First-principles data

Task: estimate the rev-vdW-DF2 result for an ordered monolayer of the phosphonic acid C2H7O3P (R-PO(OH)2 → RPO3H* + H*, R = ethyl, H* on a surface anion) on bare (0001)-oriented α-Al$_2$O$_3$ substrate (remark: not checked against measurements; a small difference, which magnifies errors; at one density or more, protons moved, so the layer isn't quite the equation's product; at one density or more, includes a rearrangement of the surface).
Answer: energy change per molecule added on taking the packing density from 2.56 to 3.41 per nm² (negative if energy is released) -1.5 eV and energy change per molecule added on taking the packing density from 3.41 to 5.11 per nm² (negative if energy is released) -3.0 eV

Task: estimate the ωB97M-V//r2SCAN+rVV10 result for an inhibitor layer of (tert-butyl)(dimethylamino)dimethylsilane (bound by SiMe2(tBu)(NMe2) + H* → SiC6H15* + C2H7N) on a-HfO$_2$ with an OH site density of 6.7 sites/nm² (1.19 nm² supercell) (remark: r2SCAN+rVV10 missed its lab check on layers' densities and losses; one patch of a glass that a learned potential made; this layer may not form).
Answer: mean reaction energy of the molecules added between 0 and 0.8 per nm² -1.10 eV, mean reaction energy of the molecules added between 0.8 and 1.7 per nm² -1.36 eV and mean reaction energy of the molecules added between 1.7 and 2.5 per nm² -0.01 eV

Task: estimate the optB88-vdW//r2SCAN+rVV10 result for an inhibitor layer of butylamine (bound by BuNH2 → C4H10N* + ½ H2) on W (110), bare (1.48 nm² supercell) (remark: r2SCAN+rVV10 missed its lab check on layers' densities and losses; this form may be reached only by further steps).
Answer: mean reaction energy of the molecules added between 0 and 0.7 per nm² -1.74 eV, mean reaction energy of the molecules added between 0.7 and 1.3 per nm² -1.72 eV, mean reaction energy of the molecules added between 1.3 and 2 per nm² -1.77 eV, mean reaction energy of the molecules added between 2 and 2.7 per nm² -1.82 eV, mean reaction energy of the molecules added between 2.7 and 3.4 per nm² -1.67 eV and mean reaction energy of the molecules added between 3.4 and 4 per nm² -1.87 eV

Q: What does RPBE//r2SCAN+rVV10 give for an inhibitor layer of hexamethyldisilazane (bound by SiMe3(NHSiMe3) → Si2C6H18N* + ½ H2) on Ru (0001), bare (1.57 nm² supercell) (remark: r2SCAN+rVV10 missed its lab check on layers' densities and losses; its electronic state is in doubt)?
A: The mean reaction energy of the molecules added between 1.9 and 2.5 per nm² is 2.16 eV.

Task: estimate the RPBE//r2SCAN+rVV10 result for an inhibitor layer of (dimethylamino)trimethylsilane (bound by SiMe3(NMe2) → SiC5H14N* + ½ H2) on Cu (110), bare (1.08 nm² supercell) (remark: r2SCAN+rVV10 missed its lab check on layers' densities and losses).
Answer: mean reaction energy of the molecules added between 0 and 0.9 per nm² 1.06 eV, mean reaction energy of the molecules added between 0.9 and 1.9 per nm² 1.43 eV and mean reaction energy of the molecules added between 1.9 and 2.8 per nm² 2.46 eV

Q: What does r2SCAN+rVV10 give for an inhibitor layer of N,N-dimethylaniline (bound by PhNMe2 → C8H10N* + ½ H2) on bare Mo(110) (1.54 nm² cell) (remark: this method missed its lab check on layers' densities and losses; its electronic state is in doubt)?
A: The mean reaction energy of the molecules added between 2 and 2.6 per nm² is 0.64 eV.

Task: estimate the optB88-vdW on rev-vdW-DF2 geometries result for an ordered monolayer of the thiol C6H6S (R-SH → RS* + H*, R = phenyl, H* on a surface anion) on adsorbate-free monoclinic WO$_3$(001) surface (remark: not checked against measurements; a small difference, which magnifies errors; at one density or more, protons moved, so the layer isn't quite the equation's product).
Answer: energy change per molecule added on taking the packing density from 1.84 to 3.69 per nm² (negative if energy is released) -1.4 eV

Task: estimate the rev-vdW-DF2//r2SCAN+rVV10 result for an inhibitor layer of ethanol (bound by EtOH → C2H5O* + ½ H2) on TiN(100) (clean surface) (1.78 nm² supercell) (remark: r2SCAN+rVV10 missed its lab check on layers' densities and losses).
Answer: mean reaction energy of the molecules added between 0 and 0.6 per nm² -1.22 eV, mean reaction energy of the molecules added between 0.6 and 1.1 per nm² -1.30 eV, mean reaction energy of the molecules added between 1.1 and 2.2 per nm² -1.35 eV, mean reaction energy of the molecules added between 2.2 and 2.8 per nm² -1.34 eV, mean reaction energy of the molecules added between 2.8 and 3.9 per nm² -1.42 eV and mean reaction energy of the molecules added between 3.9 and 4.5 per nm² -1.40 eV

Q: What does HSE06-D3(BJ)//r2SCAN+rVV10 give for an inhibitor layer of 3-hexyne (bound by hexyne + H* → C6H11*) on silicon (100) surface, 2×1 dimer reconstruction, with one hydrogen atom on each dimer atom (1.18 nm² supercell) (remark: r2SCAN+rVV10 missed its lab check on layers' densities and losses; this layer may not form)?
A: The mean reaction energy of the molecules added between 0 and 0.8 per nm² is -2.25 eV, the mean reaction energy of the molecules added between 0.8 and 1.7 per nm² is -2.37 eV, the mean reaction energy of the molecules added between 1.7 and 2.5 per nm² is -2.33 eV, the mean reaction energy of the molecules added between 2.5 and 3.4 per nm² is -1.92 eV and the mean reaction energy of the molecules added between 3.4 and 4.2 per nm² is -0.46 eV.

Q: What does BEEF-vdW on rev-vdW-DF2 geometries give for an ordered monolayer of the sulfonic acid C18H38O3S (R-SO3H → RSO3* + H*, R = octadecyl, H* on a surface anion) on bare monoclinic ZrO2(-111) (remark: not checked against measurements; a small difference, which magnifies errors)?
A: The energy change per molecule added on taking the packing density from 2.25 to 4.51 per nm² (negative if energy is released) is -1.6 eV.

Task: estimate the HSE06-D3(BJ)//r2SCAN+rVV10 result for an inhibitor layer of trimethoxy(propyl)silane (bound by Si(nPr)(OMe)3 → SiC5H13O2* + CH3O*) on amorphous MoO3 with 4.1 OH per nm² (a model of molybdenum's native oxide) (1.46 nm² cell) (remark: r2SCAN+rVV10 missed its lab check on layers' densities and losses; one patch of a glass that a learned potential made; the reference surface relaxed to a lower form).
Answer: mean reaction energy of the molecules added between 0 and 0.7 per nm² -1.04 eV

Task: estimate the optB88-vdW on rev-vdW-DF2 geometries result for an ordered monolayer of the carboxylic acid C11H5F17O2 (R-COOH → RCOO* + H*, R = 1H,1H,2H,2H-perfluorodecyl, H* on a surface anion) on clean anatase TiO$_2$(101) surface (remark: not checked against measurements; a small difference, which magnifies errors).
Answer: energy change per molecule added on taking the packing density from 2.07 to 2.58 per nm² (negative if energy is released) -2.8 eV and energy change per molecule added on taking the packing density from 2.58 to 3.45 per nm² (negative if energy is released) -2.1 eV

Q: What does rev-vdW-DF2 give for an ordered monolayer of the phosphonic acid C10H6F17O3P (R-PO(OH)2 → RPO3H* + ½ H2, R = 1H,1H,2H,2H-perfluorodecyl) on bare (110)-oriented tantalum surface (remark: not checked against measurements; a small difference, which magnifies errors)?
A: The energy change per molecule added on taking the packing density from 2.61 to 3.26 per nm² (negative if energy is released) is -2.8 eV and the energy change per molecule added on taking the packing density from 3.26 to 3.72 per nm² (negative if energy is released) is -3.7 eV.

Q: What does r2SCAN+rVV10 give for an inhibitor layer of chlorotrimethylsilane (bound by SiMe3Cl + H* → SiC3H9* + HCl) on amorphous Si$_3$N$_4$ with surface densities of 4.3 NH$_2$ and 4.3 NH per nm² (1.16 nm² supercell) (remark: this method missed its lab check on layers' densities and losses; one patch of a glass that a learned potential made; the full layer is unfavourable at 200 °C and 100 Pa; the slab has a lower form; this layer may not form)?
A: The mean reaction energy of the molecules added between 1.7 and 2.6 per nm² is 0.61 eV and the mean reaction energy of the molecules added between 2.6 and 3.4 per nm² is 1.03 eV.

Q: What does r2SCAN+rVV10 on rev-vdW-DF2 geometries give for an ordered monolayer of the sulfonic acid C6H6O3S (R-SO3H → RSO3* + H*, R = phenyl, H* on a surface anion) on adsorbate-free Cu$_2$O(111) (remark: not checked against measurements; a non-stoichiometric surface may be more stable; a small difference, which magnifies errors; at one density or more, not every molecule is bonded to the surface; at one density or more, protons moved, so the layer isn't quite the equation's product; at one density or more, includes a rearrangement of the surface)?
A: The energy change per molecule added on taking the packing density from 3.23 to 4.84 per nm² (negative if energy is released) is -0.9 eV.

Task: estimate the rev-vdW-DF2//r2SCAN+rVV10 result for an inhibitor layer of butanal (bound by butanal → C4H7O* + ½ H2) on bare Co(0001) (1.47 nm² cell) (remark: r2SCAN+rVV10 missed its lab check on layers' densities and losses).
Answer: mean reaction energy of the molecules added between 0 and 0.7 per nm² -0.88 eV, mean reaction energy of the molecules added between 0.7 and 1.4 per nm² -0.96 eV, mean reaction energy of the molecules added between 1.4 and 2 per nm² -0.73 eV, mean reaction energy of the molecules added between 2 and 2.7 per nm² -0.92 eV, mean reaction energy of the molecules added between 2.7 and 3.4 per nm² -0.90 eV and mean reaction energy of the molecules added between 3.4 and 4.1 per nm² -1.09 eV

Task: estimate the rev-vdW-DF2//r2SCAN+rVV10 result for an inhibitor layer of ethanol (bound by EtOH + OH* → C2H5O* + H2O) on amorphous SiO2 with 4.1 OH per nm² (1.45 nm² cell) (remark: r2SCAN+rVV10 missed its lab check on layers' densities and losses; one patch of a glass that a learned potential made; the slab has a lower form; this layer may not form).
Answer: mean reaction energy of the molecules added between 0 and 0.7 per nm² -0.21 eV, mean reaction energy of the molecules added between 0.7 and 1.4 per nm² -0.18 eV, mean reaction energy of the molecules added between 1.4 and 2.1 per nm² -0.11 eV, mean reaction energy of the molecules added between 2.1 and 2.8 per nm² -0.03 eV, mean reaction energy of the molecules added between 2.8 and 3.4 per nm² 0.00 eV and mean reaction energy of the molecules added between 3.4 and 4.1 per nm² 0.36 eV